Task: estimate the PBE result for Hf substituting for Nb (14-fold site) in TiNb2Mo4 (Cm) (1 in 8).
Answer: electronic DOS in a window of about ±0.4 eV centered on the Fermi energy 0.844 states/eV per atom